- polar Pca2₁ phase of ZrO$_2$ with 6.25 cat.% Sr and compensating vacancies on 3.12% of O sites, Zr$_{30}$Sr$_2$O$_{62}$ SQS supercell, one configuration, matched to the polar phase's (001) plane at 0% biaxial strain, own lowest-energy orientation: r2SCAN+rVV10 (remark: not checked against measurements) shortest lattice parameter of the pseudocubic cell 5.067 Å, intermediate pseudo-cubic cell parameter 5.134 Å, length of the longest pseudocubic cell edge 5.293 Å
- amorphous Ga-Zn oxide (Ga:Zn = 5:1), O atom (bonded to 3 Ga; 2.88 Å from the defect) at interstitial H (charge +1; as a hydroxyl; nearest metals Ga at 2.3 Å, Ga at 2.4 Å, Ga at 2.5 Å, Ga at 2.6 Å and Ga at 3.4 Å): r2SCAN (remark: not checked against measurements; a learned potential made the glass; includes a lasting rearrangement of the glass; without the cell's charged background, about 0.2 eV higher per unit of positive charge; with the core hole its sign may differ) initial-state ΔBE(O 1s) vs. the O mean in the defect-free film 0.22 eV, initial-state chemical shift of the O 1s XPS binding energy from the same atom's defect-free value -0.03 eV
- RhSi [Pnma], Li migration by the vacancy mechanism, on Si's site, paired with a vacancy of Si, axes b < a < c: r2SCAN (remark: this method missed its lab check) Q at fixed vacancy concentration 0.54 eV
- amorphous indium gallium zinc oxide with an atomic ratio of In:Ga:Zn = 3:1:1, O atom (neighbours In at 2.12 Å (which has 4 O), In at 2.21 Å (6 O), In at 2.26 Å (5 O), In at 2.27 Å (6 O); 2.71 Å from the defect) at an O vacancy holding one H (charge 0; as H on metal; the missing O was bonded to 3 In; nearest metals In at 2.0 Å, In at 2.1 Å, In at 2.1 Å, Ga at 3.5 Å and In at 3.8 Å): r2SCAN (remark: a learned potential made the glass; it may ionize in a larger cell; this form is never the stable one in HSE06) s contribution to the local spin moment in the PAW sphere 0.007 electrons, p-projected spin density integrated over the atomic PAW sphere 0.046 electrons
- dissociation of one (CH$_3$)$_3$CN ligand from adsorbed Mo((CH$_3$)$_3$CN)2(N(CH$_3$)$_2$)2, giving Mo((CH$_3$)$_3$CN)(N(CH$_3$)$_2$)2* and (CH$_3$)$_3$CN*, on Mo(321) at a NH precoverage of 9.0 nm⁻², supercell area of 1.67 nm²: r2SCAN+rVV10//rev-vdW-DF2 (remark: the same calculation in rev-vdW-DF2 missed its lab check on clean surfaces' barriers; the barrier may be far too high, as the path may not begin at the reactant's lowest pose; the layer rearranges into a higher form than its reference, and a lower one may exist; the search may have missed a lower arrangement of the layer; DFT didn't follow the whole path; the clean surface's value is doubtful) TS energy shift, covered minus clean surface, gas-referenced 5.16 eV
- diffusion of the pair of substitutional Cl and a vacancy on Ir sites along the Σ5 (310)[001] symmetric tilt grain boundary in CsCl-type IrAl: PBEsol (remark: not checked against measurements) point-defect segregation energy from bulk IrAl (negative if exothermic) -1.29 eV
- Si0.5Ge0.5(100), with OH on each dimer's Si and H on its Ge, on alternate sides of the row, C atom (in C2H6Al; bonded to 3 H and Al; one of 2 alike) of the adsorbed product of the step O-H* + AlMe3 → O-AlMe2* + CH4, coverage 0.82 per nm²: r2SCAN ΔSCF on r2SCAN+rVV10 geometries (remark: not checked against measurements; one random arrangement of the alloy; the product may have lower forms) C 1s XPS chemical shift vs. gas-phase Al(CH3)3 (its C bonded to 3 H and Al) -0.86 eV, C 1s core-electron binding-energy shift excluding final-state relaxation, relative to C coordinated by 3 H and Al in gas-phase AlMe₃ 0.48 eV, C 1s CLS final-state contribution (ref. C bonded to 3 H and Al, gaseous TMA) -1.34 eV
- gas-phase reaction [ZnMe(OEt)]2 → 2 ZnMe(OEt): a collision-limit estimate on CCSD(T)//PBE0-D3(BJ) (remark: not checked against measurements) log10 of an upper bound on the high-pressure rate constant in s⁻¹ at 200 °C -0.1, log10 of an upper bound on the high-pressure rate constant in s⁻¹ at 300 °C 3.2, log10 of an upper bound on the high-pressure rate constant in s⁻¹ at 400 °C 5.5
- SiO$_2$(101) (α-cristobalite, 4.9 single silanols/nm²), band of the antisymmetric C-H stretch of CH3 bonded to N (the lower in wavenumber of 2 such; 6 modes per cell) at the reacting site after the step Ge-O-H* + Hf(NMe2)4 → Ge-O-Hf(NMe2)3* + HNMe2 (earlier: GeCl4 binds at O-H and loses Cl as HCl, then H2O replaces the grafted group's Cl with OH, releasing HCl (three times)), 1.6 nm² surface cell: PBEsol (remark: not checked against measurements; the product may have lower forms; rough, from few k-points) IR intensity per cell summed over both in-plane directions 100 km/mol
- amorphous-phase Ga$_2$O$_3$, O atom (bonded to 3 Ga; 3.29 Å from the defect) at interstitial H (charge -1; as H on metal; nearest metals Ga at 1.6 Å, Ga at 1.8 Å, Ga at 3.3 Å, Ga at 3.3 Å and Ga at 3.4 Å): r2SCAN (remark: not checked against measurements; a learned potential made the glass; usually not the lowest form at this charge; without the cell's charged background, about 0.2 eV higher per unit of positive charge; with the core hole its sign may differ) initial-state ΔBE(O 1s) vs. the O mean in the defect-free film -0.33 eV, initial-state chemical shift of the O 1s XPS binding energy from the same atom's defect-free value -0.48 eV
- wurtzite AlN [P63mc], Co on Al's site, charge -2, spin 1, about C1 symmetry: r2SCAN on HSE06 geometries combined contribution of all aluminum atoms to the net spin magnetisation 0.00 electrons, combined contribution of all cobalt atoms to the net spin magnetisation 1.90 electrons, combined contribution of all nitrogen atoms to the net spin magnetisation 0.10 electrons
- (Sr, Hf) co-substituted perovskite BaTiO$_3$ (2 Sr on Ba sites and 2 Hf on Ti sites per 8 formula units), stress-free monoclinic Cm structure, one SQS configuration: r2SCAN+rVV10 (remark: not checked against measurements) effective coordination number of Ba 11.9, maximum Ba displacement from the ideal position 0.11 Å, average bond length at the Ti sites 1.937 Å, length of the shortest bond to any titanium atom 1.835 Å, effective coordination number of Ti 5, maximum Ti displacement from the ideal position 0.21 Å
- the reaction Ir(C2H4)2(acac)* → Ir(C2H4)(acac)* + C2H4* on Ir(111) precovered with 23.0 B per nm², 1.61 nm² cell, acac: acetylacetonate: r2SCAN+rVV10//rev-vdW-DF2 (remark: the same calculation in rev-vdW-DF2 missed its lab check on clean surfaces' barriers; the layer has a lower arrangement that the search missed; the search may have missed a lower arrangement of the layer; DFT didn't follow the whole path) reaction barrier measured from the adsorbed reactant 1.11 eV, transition-state energy referenced to the vapor-phase reactant -1.83 eV
- added oxygen atom in amorphous Ru$_{50}$Zr$_{50}$, not ZPE-corrected, mean across cells: PBEsol on rescaled r2SCAN geometries (remark: not checked against measurements; a most stable site has a host atom moved to another place, and a lower one may have been missed; a learned potential made the glass) lowest site solution energy per atom referenced to gaseous O$_2$ in its triplet state -4.79 eV
- regular Ge-O bond near the GeO$_2$/Ge(001) interface, 1.4 Å into the amorphous GeO2 from interface 1, total charge 0, reaction: among the atoms of Ge-O + H2O, a step that breaks Ge-O and O-H and forms Ge-O and O-H: RPBE (remark: one path at one site in one model; not checked against measurements) energy of the reaction-path starting point relative to the neutral site and H$_2$O at infinite separation 0.34 eV, E$_{FS}$ relative to neutral site + H$_2$O(g) 0.80 eV
- NbAl3 [I4/mmm], Pt migration by the vacancy mechanism, on Al's site, paired with a vacancy of Al: r2SCAN (remark: not checked against measurements; activation energies built on it missed their lab check) E$_m$ (3D) 2.16 eV, energy of the highest solute–vacancy exchange transition state above the lowest-energy solute–vacancy pair 2.16 eV
- TiSi$_2$ [Cmcm], V_Si–Cl complex, lowest-energy Si site, Cl coordinated by 4 Ti and 8 Si: r2SCAN ħω_min of the three Cl normal modes (frozen host) 19 meV, second-lowest of the three local vibrational mode energies of Cl (host atoms fixed) 24 meV, energy of the highest of the three local vibrational modes of Cl in a frozen host lattice 26 meV
- iridium interstitial in amorphous HfAl$_2$O$_5$, q = 0, average of the lowest-energy sites of the cells: HSE06 on r2SCAN geometries (remark: not checked against measurements; a learned potential made the glass; the glass settled further in some cells) E$_{sol}$ vs. isolated Ir atom -2.58 eV
- fluorinated (110) face of rutile-phase SnO$_2$ carrying 9.3 fluorine atoms per square nanometer, reaction Sn* + CO(g) → Sn(CO)* at a top Sn atom (originally bonded to 5 O and 1 F), 1.29 nm² supercell: HSE06-D3(BJ)//r2SCAN+rVV10 (remark: not checked against measurements; a state may be metastable; sensitive to the slab's thickness) ΔE of ligand uptake 1.31 eV
- MoSi$_2$ [I4/mmm], iridium diffusion by exchange with a vacancy, from substitutional Ir on the Si sublattice plus an Si vacancy, the most stable pair having Ir on an Mo site: r2SCAN q$_{Bader}$(Ir) at the transition state -1.08 e, μ(Ir) at the transition state 0 μ_B, relaxation volume at the saddle point 3.7 Å3, minimum Ir-Si distance at the transition state 2.49 Å, minimum Ir-Mo distance at the transition state 2.50 Å
- bare (110)-oriented surface of rutile-structured TiO$_2$, C atom (in C5HF6O2; bonded to O and 2 C; one of 2 alike) of reacted hexafluoroacetylacetone (enol) (split into C5HF6O2 (on Ti) and H (on O)), areal coverage of 0.87 per square nanometer: HSE06 ΔSCF on r2SCAN+rVV10 geometries (remark: not checked against measurements; other products may be lower) core-level C 1s binding-energy shift (relative to C bonded to O and 2 C in gaseous Hhfac, a mean over 2 such atoms) -1.12 eV
- a-GaZnO (Ga:Zn = 1:2), O atom (of a hydroxyl; neighbours Ga at 1.92 Å (which has 4 O), Zn at 2.03 Å (4 O), Zn at 2.25 Å (5 O); H at 0.982 Å; 0.98 Å from the defect) at an O vacancy holding two H (charge +2; as one H on metal and a hydroxyl; the missing O was bonded to 4 Zn; nearest metals Zn at 1.8 Å, Zn at 1.9 Å, Zn at 2.1 Å, Zn at 2.4 Å and Zn at 3.4 Å): r2SCAN ΔSCF (remark: a learned potential made the glass; without the cell's charged background, about 0.2 eV higher per unit of positive charge) O 1s binding energy relative to the average for oxygen in the defect-free film 1.23 eV
- amorphous ZrO2 on amorphous Al2O3, Zr atom (bonded to 5 O at 2.05 to 2.14 Å; 2.5 Å from the defect's centre; 0.9 Å into the amorphous ZrO2 from the interface) at an O vacancy (charge -1; spin moment 1 μB; 1.9 Å into the amorphous ZrO2 from the interface) in a stack: PBEsol ΔSCF on HSE06 geometries (remark: atoms' shifts narrowly missed their lab check; one small model of the interface) initial-state contribution to the Zr 3d core-level shift relative to the mean line position inside defect-free amorphous ZrO$_2$ -0.96 eV
- rutile GeO$_2$ [P4$_2$/mnm], iron replacing germanium, charge +1, spin 3/2, about D2h symmetry, nucleus: Fe with 6 O at 1.84 to 1.88 Å, part of the defect and with the most spin: DD-PBE0 on HSE06 geometries (remark: transition-metal guests' couplings missed their lab check; the orbital term is left out, and may be large) A$_{iso}$(⁵⁷Fe) -14.4 MHz, ⁵⁷Fe dipolar hyperfine parameter A$_{dip}$ (A∥ = A$_{iso}$ + 2A_dip) 0.90 MHz